Calculated properties

Formula	Functional	Remark	Reaction energy without zero-point or thermal corrections [eV]	Reaction Gibbs energy at 200 °C with all gaseous species at partial pressures of 1 bar [eV]	Reaction Gibbs energy at 300 °C with all gaseous species at partial pressures of 1 bar [eV]	Reaction Gibbs energy at 400 °C with all gaseous species at partial pressures of 1 bar [eV]
reaction Hf(CH3)2Cp2(g) + 2 SiH2I2(g) → HfSi(s) + 2 CpH(g) + SiI4(g) + 1/2 C2H4(g) + H2(g) + CH4(g)	optB88-vdW//rev-vdW-DF2	this method missed its lab check, putting depositions too far uphill	0.69	-0.70	-0.99	-1.28